[DFT-PBEsol] ordered Sn₀.₅Ge₂.₅C (space group R3m), -0.75% (0001) biaxial strain: cell volume per atom = 18.4 A^3/atom